According to r²SCAN with half a core hole, an O atom (neighbours Ga at 1.83 Å (which has 5 O), In at 2.08 Å (6 O), In at 2.12 Å (5 O)) in amorphous InGaZnO4 (cooled at 3 K/ps) (defect-free, quenched sample 5, 1 eV broadening, energy scale calibrated to ZnO's measured peak) (remark: such values missed their lab check; a learned potential made the glass) has an E_onset (O K-edge, σ = 0.25 Mb) of 531.52 eV, an O K-edge XAS intensity-weighted average energy (IWAE, 528–548 eV) of 538.84 eV, an E_peak (O K-edge XAS, peak 1 of 3) of 533.5 eV, a photon energy of O K-edge absorption peak 2 of 3 of 537.8 eV and a photon energy at the 3rd of 3 O K-edge absorption maxima of 539.9 eV.